Simulation summary

compound & case & theory & remark & result \\
\hline
an isolated pair of neutral K and Zr atoms & lowest electronic state found, relative to the separate atoms & scalar-relativistic r²SCAN & not checked against measurements & E$_{int}$ at R = 0.6 Å 802.3 eV; E$_{int}$ at R = 0.7 Å 499.5 eV; E$_{int}$ at R = 0.8 Å 318.6 eV; E$_{int}$ at R = 0.9 Å 204.1 eV \\
an isolated pair of neutral Si and Re atoms & lowest electronic state found, relative to the separate atoms & scalar-relativistic CCSD(T) & not checked against measurements; lacks spin-orbit coupling, which matters here & E$_{int}$ at R = 0.9 Å 188.0 eV; E$_{int}$ at R = 1 Å 118.2 eV; E$_{int}$ at R = 1.1 Å 74.92 eV; E$_{int}$ at R = 1.3 Å 30.77 eV; E$_{int}$ at R = 1.5 Å 11.05 eV; E$_{int}$ at R = 1.6 Å 5.675 eV \\